DFT results

Calculations on XeF2 on the bare nickel (111) surface (coverage 1.20 per nm², reacted: split into Xe (unbound) and 2 × F (on Ni), 2 Xe-F bonds opened) with vdW-DF2 yield a shortest bond from adsorbate F to surface Ni of 2.08 Å.